Computed values

first transition state in the aqueous cleavage of the Si-O bond of Si(OH)3-OH by HF2⁻ with NH4⁺, 3 further explicit waters, etchant at 1 mol/L, its parts already together, associative path; at this point: Si-F forms and H transfer
functional: B3LYP-D4/C-PCM
Si–O(leaving group) distance: 1.657 Å
absolute value of the imaginary frequency: 194 cm⁻¹
interatomic distance r(Si-F) for the developing bond: 2.232 Å
bond angle between the attacking and departing groups: 81 °

third intermediate in the aqueous cleavage of the Si-O bond of SiF3-OSi(OH)3 (a cluster model of SiO2) by OH⁻ with N(CH3)4⁺, 3 further explicit waters, etchant at 1 mol/L, its parts already together, associative path; at this point: adduct
functional: B3LYP-D4/C-PCM
Si–O(leaving group) distance: 2.013 Å

first transition state in the aqueous cleavage of the Si-O bond of Si(OH)2-O in the ring Si(OH)2O(SiH2O) (a cluster model of strained SiO2) by HF2⁻, 3 further explicit waters, etchant at 1 mol/L, associative path; at this point: Si-F forms and H transfer
functional: B3LYP-D4/C-PCM
Si–O(leaving group) distance: 1.719 Å
absolute value of the imaginary frequency: 143 cm⁻¹
interatomic distance r(Si-F) for the developing bond: 2.357 Å
bond angle between the attacking and departing groups: 166 °

the gas-phase reaction Si(CH3)2(N(CH3)2)2 + Si(OH)2(OSiH3)2 → Si(CH3)2(N(CH3)2)(OSi(OH)(OSiH3)2) + HN(CH3)2, second reactant: a molecular model of a geminal silanol; surface modeled: silica
functional: ωB97X-D3(BJ)
Si-O bond length in the first product (bond formed by the reaction): 1.65 Å
MBO(Si–O) for the new bond in the first product: 1.07
Hirshfeld atomic charge of the silicon at the reaction centre in the first product: 0.47 e
H-N distance (new bond, second product): 1.01 Å
MBO(H–N) for the new bond in the second product: 0.98

the first transition state in the aqueous cleavage of the Si-O bond of Si(OH)3-OSi(OH)F2 (a cluster model of SiO2) by water, 3 further explicit waters, in pure water, associative path; at this point: Si-O forms and 2 H transfers
functional: B3LYP-D4/C-PCM
Si–O(leaving group) distance: 1.774 Å
absolute value of the imaginary frequency: 604 cm⁻¹
interatomic distance r(Si-O) for the developing bond: 1.802 Å
bond angle between the attacking and departing groups: 178 °

the first transition state in the aqueous cleavage of the Si-O bond of Si(OH)3-OSiH3 (a cluster model of SiO2) by water, 3 further explicit waters, in pure water, associative path; at this point: Si-O forms
functional: B3LYP-D4/C-PCM
Si–O(leaving group) distance: 1.671 Å
absolute value of the imaginary frequency: 120 cm⁻¹
interatomic distance r(Si-O) for the developing bond: 2.235 Å
bond angle between the attacking and departing groups: 179 °

gaseous SiOI2, name: diiodooxosilicon
functional: ωB97X-D3(BJ)
interatomic distance d(Si-O): 1.510 Å
distance between the central Si atom and a coordinating I atom: 2.371 Å
angle I-Si-I: 111 °
I–Si–O interatomic angle: 125 °

intermediate in the aqueous cleavage of the Si-O bond of SiH-O at a corner of the cage Si4O6, whose other corners bear H (a cluster model of hydrogen silsesquioxane) by H3PO4, 3 further explicit waters, etchant at 1 mol/L, associative path; at this point: adduct
functional: B3LYP-D4/C-PCM
Si–O(leaving group) distance: 1.715 Å

second intermediate in Si–O bond cleavage of Si(OH)3-OSiH3 (SiO2 cluster model) by HF in water, 2 further explicit waters, etchant at 1 mol/L, associative path; at this point: adduct
functional: B3LYP-D4/C-PCM
Si–O(leaving group) distance: 1.887 Å
Si-F bond length (entering group): 1.701 Å
angle between the newly formed bond and the leaving-group bond: 178 °

second transition state in the aqueous cleavage of the Si-O bond of Si(OH)3-OSi(OH)3 (a cluster model of SiO2) by HF2⁻ with NH4⁺, 3 further explicit waters, etchant at 1 mol/L, its parts already together, associative path; at this point: 2 H transfers
functional: B3LYP-D4/C-PCM
Si–O(leaving group) distance: 1.834 Å
absolute value of the imaginary frequency: 532 cm⁻¹

the first transition state in the aqueous cleavage of the Si-O bond of SiF3-OAs(OH)2 (a cluster model of arsenic-doped oxide) by HF with H3O⁺, 3 further explicit waters, etchant at 1 mol/L, its parts already together, associative path; at this point: Si-F forms and H transfer
functional: B3LYP-D4/C-PCM
Si–O(leaving group) distance: 1.596 Å
absolute value of the imaginary frequency: 96 cm⁻¹
interatomic distance r(Si-F) for the developing bond: 2.391 Å
bond angle between the attacking and departing groups: 80 °

aqueous Si(OSi(OH)3)F2-OSi(OH)3, before reaction begins at the bond denoted by the dash
functional: B3LYP-D4/C-PCM
Si–O(leaving group) distance: 1.601 Å

third intermediate in the aqueous cleavage of the Si-O bond of Si(CH3)(OH)2-OH (a cluster model of a low-k organosilicate) by HF, 3 further explicit waters, etchant at 1 mol/L, associative path; at this point: adduct
functional: B3LYP-D4/C-PCM
Si–O(leaving group) distance: 2.041 Å
Si-F bond length (entering group): 1.694 Å
angle between the newly formed bond and the leaving-group bond: 175 °

second transition state in the aqueous cleavage of the Si-O bond of Si(OH)3-OSiH3 (a cluster model of SiO2) by F⁻ with NH4⁺, 3 further explicit waters, etchant at 1 mol/L, its parts already together, associative path; at this point: Si-O breaks
functional: B3LYP-D4/C-PCM
Si–O(leaving group) distance: 2.348 Å
absolute value of the imaginary frequency: 129 cm⁻¹

third intermediate in the aqueous cleavage of the Si-O bond of Si(OH)2F-OSi(OH)3 (a cluster model of SiO2) by water (helped by H2PO4⁻), 3 further explicit waters, etchant at 1 mol/L, associative path; at this point: adduct
functional: B3LYP-D4/C-PCM
Si–O(leaving group) distance: 1.955 Å

second transition state in the aqueous cleavage of the Si-O bond of Si(OCH3)2(CH2OC(O)(CH2CH2CH3))-OCH3 by acid hydrolysis with H3O⁺, 3 further explicit waters, etchant at 1 mol/L, associative path; at this point: Si-O breaks and H transfer
functional: B3LYP-D4/C-PCM
Si–O(leaving group) distance: 2.425 Å
absolute value of the imaginary frequency: 85 cm⁻¹

first intermediate in the aqueous cleavage of the Si-O bond of Si(OH)3-OAl(OH)3⁻ (a cluster model of a silicate of Al) by HF with H3O⁺, 3 further explicit waters, etchant at 1 mol/L, its parts already together, associative path; at this point: adduct
functional: B3LYP-D4/C-PCM
Si–O(leaving group) distance: 1.634 Å
Si-F bond length (entering group): 1.819 Å
angle between the newly formed bond and the leaving-group bond: 91 °

first transition state in the aqueous cleavage of the Si-O bond of Si(OH)3-OB(OH)3⁻ (a cluster model of borosilicate glass) by OH⁻, 3 further explicit waters, etchant at 1 mol/L, associative path; at this point: Si-O forms
functional: B3LYP-D4/C-PCM
remark: continuum solvation is poor at so high a charge
Si–O(leaving group) distance: 1.619 Å
absolute value of the imaginary frequency: 230 cm⁻¹
interatomic distance r(Si-O) for the developing bond: 2.316 Å
bond angle between the attacking and departing groups: 83 °

the second transition state in the aqueous cleavage of the Si-O bond of SiF3-OSi(OSiH3)3 (a cluster model of SiO2) by OH⁻, 3 further explicit waters, etchant at 1 mol/L, associative path; at this point: Si-O forms
functional: B3LYP-D4/C-PCM
Si–O(leaving group) distance: 1.708 Å
absolute value of the imaginary frequency: 84 cm⁻¹
interatomic distance r(Si-O) for the developing bond: 2.897 Å
bond angle between the attacking and departing groups: 89 °

fourth intermediate in the aqueous cleavage of the Si-O bond of Si(CH2SiH3)(OH)2-OSiH3 (a cluster model of a low-k film or a silane's monolayer) by HF with H3O⁺, 3 further explicit waters, etchant at 1 mol/L, its parts already together, associative path; at this point: adduct
functional: B3LYP-D4/C-PCM
Si–O(leaving group) distance: 2.001 Å
Si-F bond length (entering group): 1.706 Å
angle between the newly formed bond and the leaving-group bond: 175 °

second transition state (TS2) in the mechanism by which H3PO4 cleaves the Si–O bond of Si(OSiH3)2(OH)-OSiH3 (a cluster representing SiO2) in water, 3 further explicit waters, etchant at 1 mol/L, associative path; at this point: Si-O breaks
functional: B3LYP-D4/C-PCM
Si–O(leaving group) distance: 2.202 Å
absolute value of the imaginary frequency: 80 cm⁻¹

aqueous Si–O cleavage intermediate of Si(OH)F2-OSiH3 (cluster model for SiO2) with OH⁻ as the attacking species, 3 further explicit waters, etchant at 1 mol/L, associative path; at this point: adduct
functional: B3LYP-D4/C-PCM
Si–O(leaving group) distance: 1.665 Å

Si(OH)3-OSi(OH)3 cluster model of SiO2 at the first transition state of silicon–oxygen bond scission by OH⁻ in water, 3 further explicit waters, etchant at 1 mol/L, associative path; at this point: Si-O forms and H transfer
functional: B3LYP-D4/C-PCM
Si–O(leaving group) distance: 1.675 Å
absolute value of the imaginary frequency: 725 cm⁻¹
interatomic distance r(Si-O) for the developing bond: 1.899 Å
bond angle between the attacking and departing groups: 89 °

the second transition state in the aqueous cleavage of the Si-O bond of Si(OH)2F-OSi(OH)3 (a cluster model of SiO2) by water, 3 further explicit waters, in pure water, associative path; at this point: H transfer
functional: B3LYP-D4/C-PCM
Si–O(leaving group) distance: 1.704 Å
absolute value of the imaginary frequency: 364 cm⁻¹

the intermediate in the aqueous cleavage of the Si-O bond of Si(OSiH3)2(OH)-OSiH3 (a cluster model of SiO2) by H2PO4⁻, 3 further explicit waters, etchant at 1 mol/L, associative path; at this point: adduct
functional: B3LYP-D4/C-PCM
Si–O(leaving group) distance: 1.665 Å

first intermediate in the aqueous cleavage of the Si-O bond of SiH2(OSiH3)-OSiH3 (a cluster model of hydrogen silsesquioxane) by water, 3 further explicit waters, in pure water, associative path; at this point: adduct
functional: B3LYP-D4/C-PCM
Si–O(leaving group) distance: 1.706 Å

the intermediate in the aqueous cleavage of the Si-O bond of Si(OH)2-O in the ring Si(OH)2O(SiH2O) (a cluster model of strained SiO2) by HF2⁻, 3 further explicit waters, etchant at 1 mol/L, associative path; at this point: adduct
functional: B3LYP-D4/C-PCM
Si–O(leaving group) distance: 1.998 Å
Si-F bond length (entering group): 1.656 Å
angle between the newly formed bond and the leaving-group bond: 174 °

third transition state in the aqueous cleavage of the Si-O bond of Si(OSiH3)F2-OSiH3 (a cluster model of SiO2) by water (helped by NH4⁺), 3 further explicit waters, etchant at 1 mol/L, associative path; at this point: H transfer
functional: B3LYP-D4/C-PCM
Si–O(leaving group) distance: 1.649 Å
absolute value of the imaginary frequency: 221 cm⁻¹

the second intermediate in the aqueous cleavage of the Si-O bond of Si(CH2SiH3)(OH)2-OSiH3 (a cluster model of a low-k film or a silane's monolayer) by HF with H3O⁺, 3 further explicit waters, etchant at 1 mol/L, its parts already together, associative path; at this point: adduct
functional: B3LYP-D4/C-PCM
Si–O(leaving group) distance: 1.656 Å
Si-F bond length (entering group): 1.706 Å
angle between the newly formed bond and the leaving-group bond: 94 °

Si(OH)F2-OSi(OH)3 cluster model of SiO2 at the first transition state of silicon–oxygen bond scission by OH⁻ in water, 3 further explicit waters, etchant at 1 mol/L, associative path; at this point: Si-O forms and H transfer
functional: B3LYP-D4/C-PCM
Si–O(leaving group) distance: 1.623 Å
absolute value of the imaginary frequency: 147 cm⁻¹
interatomic distance r(Si-O) for the developing bond: 2.196 Å
bond angle between the attacking and departing groups: 86 °

the first transition state in the aqueous cleavage of the Si-O bond of Si(OSiH3)(OH)2-OSiH3 (a cluster model of SiO2) by F⁻, 3 further explicit waters, etchant at 1 mol/L, associative path; at this point: Si-F forms
functional: B3LYP-D4/C-PCM
Si–O(leaving group) distance: 1.650 Å
absolute value of the imaginary frequency: 136 cm⁻¹
interatomic distance r(Si-F) for the developing bond: 2.177 Å
bond angle between the attacking and departing groups: 82 °

third transition state in the aqueous cleavage of the Si-O bond of Si(OH)3-OB(OH)3⁻ (a cluster model of borosilicate glass) by H3PO4, 3 further explicit waters, etchant at 1 mol/L, associative path; at this point: Si-O breaks and H transfer
functional: B3LYP-D4/C-PCM
Si–O(leaving group) distance: 2.138 Å
absolute value of the imaginary frequency: 83 cm⁻¹